Calculated properties

According to TASK, CaInVF6 (space group P312) (+2% uniaxial strain along [0001], other dimensions held) has a DOS near EF (about ±0.2 eV) of 0.660 states/eV per atom, a degree of spin polarisation around EF of 100 % and a maximum atom-resolved spin moment of 1.993 μB.